Calculated properties

Within GGA-PBEsol, a neutral H interstitial in Cs4HBr3 (Cmmm) (32-atom cell, from the pure elements) is found to have a defect formation energy of 0.6 eV.